Simulation summary

ZrIrGa5 [P4/mmm] (+1% biaxial strain in the (001) plane) was studied in DFT-PBEsol, where its density of electronic states g(E) within roughly 0.2 eV on either side of the Fermi level equals 0.396 states/eV per atom and its mean in-plane stress σ_∥ (positive = tensile) equals 1.667 GPa.